Simulation summary

hydroxylated wurtzite ZnO(0001) (5.6 bridging OH/nm²), surface Zn atom (bonded to 3 O, and to Zn of the adsorbate; 1.4 Å below the adsorbate-free surface's top heavy atom) beside intact adsorbed ZnEt2, adsorbed at a surface density of 0.92 × 10¹⁴ per cm²
functional: r²SCAN ΔSCF on r²SCAN+rVV10 geometries
remark: its lab check passed, but had no case like this; the slab has an unscreened polarization field; the slab's own field lowers the top's lines by roughly 0.2 eV against the substrate's; its calibration, in a metal, may not carry over; at best metastable, as a reacted form is lower; a bond of the surface opens
binding energy E_b of the zinc 2p3/2 level with respect to the vacuum level of the surface without adsorbates (calibrated to one measured line): 1024.63 eV